First-principles data

We ran LDA on r2SCAN+rVV10 geometries on a polar o-phase (Pca21) Hf<sub>0.5</sub>Zr<sub>0.5</sub>O<sub>2</sub> (011) film with 12 layers of metal ions and vacuum on both sides (polar axis: c, ordering: alternate Hf and Zr planes, adsorbates per 37 Å²: 1 OH⁻ on positive face, 1 H⁺ on negative face) (remark: not checked against measurements; rough, as the bare film leaves this phase) and found that its E<sub>ads</sub> per charge pair put on the faces of the bare film by taking up H<sub>2</sub>O (negative if favourable) is -1.899 eV.